Calculated properties

With DFT-PBEsol, we obtain for the band of the symmetric N-H stretch of NH2 bonded to Mo and N (one mode per cell) at the reacting site after the step N2H4 → NHNH2* + H* (N2H4 dissociates at a bond to H) on Mo(110), with half a layer of O in threefold hollows (2×1) (1.1 nm² cell) (remark: the product may have lower forms) a mean internuclear distance r of the bonds taking part in the stretch of 1.033 Å.